PBEsol predicts that SnMn2BaO6 in P4/mmm (at 6 GPa) has a cell length a of 3.807 Å, a c-axis length of 7.554 Å, a crystal density of 7.005 g/cm^3, an avg. NN distance r_NN of 2.039 Å, a shortest O–X distance (X in the first shell) of 1.855 Å and a longest O bond length in the first coordination shell of 1.922 Å.